First-principles data

Within r2SCAN ΔSCF on HSE06 geometries, an O atom (bonded to 2 Si at 1.65 to 1.67 Å with an angle of 138°; 2.4 Å from the defect's centre; 0.1 Å into the Si0.75Ge0.25 from the Si0.75Ge0.25/SiO2 interface at the channel's upper face) at a Si dangling bond (backed by one Ge, one O and one Si) with added Br (charge 0; 0.2 Å into the Si0.75Ge0.25 from the Si0.75Ge0.25/SiO2 interface at the channel's upper face) in a stack of HfO2/SiO2/Si0.75Ge0.25(001) (channel strained to Si) (remark: atoms' shifts narrowly missed their lab check; one small model of the interface; the alloy is an ordered stand-in; includes this model's interface dipole) is found to have an O 1s core-level shift relative to the mean binding energy inside the defect-free amorphous SiO2 on the channel's upper face of -0.83 eV.
Within DD-r2SCAN, the Y–Y complex (Y_Hf–Y_Zr) in HZO (Pc) (an ordered alloy, in its lowest form at each charge) (remark: not checked against measurements) is found to have a lowest eigenvalue of the elastic dipole tensor in charge state 0 (positive for lattice expansion) of 14.8 eV, an intermediate principal elastic dipole component, charge 0 (sign convention: positive = expansive) of 29.3 eV and a largest principal value of the elastic dipole tensor in charge state 0 (positive for lattice expansion) of 32.5 eV.
Se on As's site next to Sn on Ga's site in zinc-blende GaAs (F-43m) (charge 0, atom: As with 3 Ga at 2.42 to 2.44 Å and 1 Sn at 2.68 Å, 2.7 Å from the defect) was studied in PBEsol ΔSCF on r2SCAN geometries (remark: such values missed their lab check; one k-point can split like atoms by about 0.3 eV), where its binding-energy shift of the As 3d photoemission peak from its position in the defect-free material equals -0.20 eV.
Within DD-PBE0 on HSE06 geometries, Ni on Zr's site in monoclinic ZrO2 (P21/c) (charge +1, spin 1/2, about C1 symmetry, nucleus: O with 1 Ni at 1.93 Å and 2 Zr at 2.42 to 2.47 Å, with the most spin) (remark: a lower, rearranged state exists) is found to have an isotropic hyperfine parameter a for ¹⁷O of -52.7 MHz, an axial component of the ¹⁷O hyperfine tensor, (A∥ − A_iso)/2 of -130 MHz, a CQ(¹⁷O) of -13.0 MHz and an integrated spin magnetization in the atom's Voronoi volume of 0.914 electrons.
An In atom (bonded to 6 O at 2.07 to 2.36 Å) in amorphous In-Ga-O with In:Ga = 2:1 (defect-free, quenched sample 7) was studied in DFT (r2SCAN) (remark: such values missed their lab check, which had only other elements; a learned potential made the glass), where its ¹¹⁵In NMR quadrupolar coupling parameter C_Q equals 303 MHz and its EFG asymmetry parameter η equals 0.82.
A C atom (bonded to H and 3 F) of intact adsorbed CHF3 on fluorinated monoclinic HfO2(-111), with 18.3 F per nm² (coverage 0.76 per nm²) was studied in r2SCAN ΔSCF on r2SCAN+rVV10 geometries (remark: not checked against measurements; the surface is metastable, as it has a lower form), where its shift in carbon 1s binding energy from that of carbon bonded to H and 3 F in CHF3 vapour equals -0.29 eV, its C 1s initial-state CLS relative to the C bonded to H and 3 F in the free CHF3 molecule equals 0.96 eV and its screening-induced part of the C 1s core-level shift relative to the C bonded to H and 3 F in free CHF3 molecules equals -1.25 eV.
Se-doped InN (P63mc, 2.78% of N sites substituted, 8.9×10²⁰ cm⁻³) (periodic array of neutral dopants, at the undoped r2SCAN lattice, no spin-orbit coupling) was studied in HSE06 on r2SCAN geometries (remark: not checked against measurements), where its EF − EC (undoped host with the same number of electrons in jellium) equals 1.596 eV.
An ordered monolayer of the thiol C6H6S (R-SH → RS* + ½ H2, R = phenyl) on bare Ni(111) (3.21 molecules per nm², 1 per cell) was studied in rev-vdW-DF2 (remark: this kind of calculation missed its lab check; such changes were mostly too negative; a ring has leant over, and binds through its carbons), where its overlayer-induced change in work function ΔW equals -1.58 eV.
A free-standing wire, 0.58 nm across and running along [100], of hafnium disilicide (Cmcm) (6 atoms per repeat, as Hf2Si4) was studied in RPBE on rescaled r2SCAN geometries, where its density of states at the Fermi level equals 0.729 states/(eV atom).
Within r2SCAN+rVV10, the band of the symmetric N-C stretch of CH3 bonded to N (the higher in wavenumber of 2 such; 3 modes per cell) at the reacting site after the step Hf(NMe2)4 → Hf(NMe2)3* + NMe2* on adsorbate-free AlN(10-10) (0.9 nm² cell) (remark: the product may have lower forms) is found to have a mean harmonic wavenumber weighted by IR intensity of 949 cm⁻¹ and a harmonic freq. (deuterated, H → D) of 826 cm⁻¹.
Within r2SCAN+rVV10, a surface Ta atom (bonded to 5 N, and to O and C of the adsorbate; 0.6 Å below the adsorbate-free surface's top heavy atom; one of 2 alike) beside intact adsorbed W(CO)6 on uncovered, distorted (100) face of TaN in its cubic phase (coverage 0.65 per nm²) (remark: the thin slab distorts; the surface is metastable, as it has a lower form; a lower magnetic state wasn't used) is found to have a shortest Ta-N bond distance of 2.20 Å, a maximum bond distance r_max(Ta–N) of 2.27 Å, a Ta(surface)-O(adsorbate) bond distance of 2.11 Å and a Ta(surface)-C(adsorbate) bond distance of 2.47 Å.
Within optB86b-vdW, a bilayer of BiTeI (I-Bi-Te from the bottom) on BiTeI (Te-Bi-I from the bottom) in AbC BcA stacking (sites lettered from the bottom, anions in capitals) (remark: not checked against measurements) is found to have an interlayer shear mode frequency in the rigid-layer approximation of 10.1 cm⁻¹ and a rigid-layer breathing mode frequency of 21.0 cm⁻¹.
AlN (wurtzite), Si content 6.25% of cation sites, compensating cation vacancies 2.08% of cation sites ((0001) film at -3% biaxial strain, one quasi-random Al44Si3N48 cell, uniform polarization reversal through the layered hexagonal structure) was studied in DFT-PBEsol (remark: not checked against measurements), where its polarization reversal barrier equals 599.9 meV per formula unit, its energy of the switched state referenced to the as-built state, dopants staying on the same sites equals -0.2 meV per formula unit and its Ps along c (ΔP/2) equals 150.7 μC/cm2.
N substituting for O near the a-Al2O3/a-InGa3Zn2O8 interface (2.5 Å into the amorphous InGa3Zn2O8 from interface 1) was studied in hybrid DFT (HSE06) (remark: one site in one model; a metastable level; the glass itself may hold the carrier; includes a wider rearrangement of the stack; this method missed its lab check), where its Et − Ev (+1/0), a-InGa3Zn2O8 equals 2.01 eV.
A C atom (in C4H12NO3Si; bonded to 3 H and C; C-C 1.51 Å) of the adsorbed product of the step O-SiH2(NEt2)* + O3 → O-SiH2(NEtCHMe-OOOH)* (earlier: SiH2(NEt2)2 binds at O-H and loses NEt2 as HNEt2) on (101) surface of α-cristobalite SiO2 with a single-silanol density of 4.9 nm⁻² (coverage 0.61 per nm²) was studied in HSE06 ΔSCF on r2SCAN+rVV10 geometries (remark: its lab check passed, but had no case like this; the product may have lower forms), where its EB(C 1s) (adsorbate-free surface E_vac = 0, calibrated to one experimental line) equals 290.86 eV.
An In atom (bonded to 5 O; 3.92 Å from the defect) at an O vacancy holding one H (charge +1; as H on metal; the missing O was bonded to 2 In and 1 Zn; nearest metals In at 2.1 Å, Zn at 2.5 Å, Zn at 2.6 Å, In at 2.7 Å and Zn at 3.2 Å) in amorphous In-Ga-Zn oxide (In:Ga:Zn = 2:1:2) was studied in HSE06 on r2SCAN geometries (remark: such values missed their lab check, which had only other elements; a learned potential made the glass), where its ¹¹⁵In NMR quadrupolar coupling parameter C_Q equals 282 MHz.
Al/P co-doped tetragonal HfO2 (P42/nmc) with 9.38% Al and 9.38% P on the cation sites (stress-free, one quasi-random Hf26Al3P3O64 cell) was studied in r2SCAN+rVV10 (remark: this method missed its lab check; the tetragonal cell is distorted, and is tetragonal only on average; the cell is held, and may deform if free; linear only in small fields), where its average clamped static dielectric constant equals 30.6, its smallest principal value of εr^S (static) equals 22.2, its middle principal static relative permittivity at fixed strain equals 24.5 and its largest principal static dielectric constant at fixed strain equals 45.0.
the reaction Rh(acac)(cod)* → Rh(cod)* + acac* on Rh(111) precovered with 4.5 C2H5 per nm² (1.57 nm² cell, acac: acetylacetonate, cod: 1,5-cyclooctadiene) was studied in harmonic transition-state theory on RPBE//rev-vdW-DF2 (remark: the barrier may be too high, as the path starts above the reactants' lowest state; may be too fast, as any rise to the separated fragments isn't counted), where its decadic logarithm of the reactive sticking coefficient at 300 °C in the absence of blocking by the layer equals -55.8.
A Zn atom (bonded to 4 O; 3.78 Å from the defect) at an O vacancy (charge 0; the missing O was bonded to 1 Ga and 3 Zn; nearest metals Zn at 1.4 Å, Zn at 1.8 Å, Zn at 1.8 Å, Ga at 3.2 Å and Zn at 3.2 Å) in amorphous Ga-Zn oxide (Ga:Zn = 1:2) was studied in DFT (r2SCAN) (remark: not checked against measurements; a learned potential made the glass; includes a lasting rearrangement of the glass; with the core hole its sign may differ), where its initial-state Zn 1s core-level binding energy shift relative to the Zn average in the defect-free film equals -0.22 eV and its defect-induced initial-state shift in the Zn 1s binding energy of the same atom equals 0.21 eV.
Oxygen occupying the silicon site at a triple Shockley fault with (5,3) stacking on the (0001) plane of silicon carbide (P6_3mc) (4H polytype, Zhdanov numbers counted towards the Si face, charge 0, relative to its hexagonal site in the bulk) was studied in HSE06 on r2SCAN geometries (VASP) (remark: not checked against measurements), where its relative energy of the site in a cubic-stacked layer 0.9 Å from the fault centre towards the anion-terminated face equals 0.000 eV and its segregation energy in a hexagonally stacked layer 1.6 Å from the fault centre towards the cation face equals -0.007 eV.
Within DFT (r2SCAN), S at the coincidence interface of Ru(0001) with Ta-terminated WC-type TaN(0001) (one solute atom per 1.01 nm², matched at 16:13 surface cells, rotated by 13.9°, TaN strained by 2.2% and 2.2%) (remark: not checked against measurements; an idealized interface, with no sites tried inside the TaN; the host has moments that may be an artifact; the conductor would break within itself first) is found to have a free-surface segregation energy of a solute from a substitutional site in bulk Ru to the TaN fracture surface (negative if bound) of -6.13 eV.
Ru-for-Ni substitution at the NiAl(110)‖bilayer-graphene coincidence interface (one solute atom per 1.04 nm², matched at 9:20 surface cells, rotated by 30°, graphene strained by 0.8% and -1.2%) was studied in r2SCAN+rVV10 (remark: the same calculation in r2SCAN missed its lab check; an idealized interface, with no sites tried inside the graphene), where its Rice-Wang ΔW_sep per solute, solute retained on the cleaved NiAl surface (< 0 embrittling) equals 0.00 eV and its segregation-induced change in W_sep per unit area (solute staying on the NiAl fracture surface) equals 0.00 J/m2.
the gas-phase proton-transfer reaction SiF(OH)3 + H2O → Si(OH)4 + HF was studied in transition-state theory with Eckart tunneling on ωB97M-V//ωB97X-D3(BJ) (remark: this method missed its lab check on rates), where its log10 per-collision reaction probability (HPL, 100 °C) equals -18.6, its log10 per-collision reaction probability (HPL, 200 °C) equals -15.9, its log10 per-collision reaction probability (HPL, 300 °C) equals -14.1 and its log10 per-collision reaction probability (HPL, 400 °C) equals -12.8.
Within HSE06-D3(BJ)//r2SCAN+rVV10, the ligand transfer O* + SiF4 → O-SiF3* + F*, which hands F to a top Mg atom (originally bonded to 5 O) on bare MgO(100) (1.41 nm² cell) (remark: not checked against measurements) is found to have an adsorption energy of the unreacted molecule (negative = exothermic) of -2.00 eV.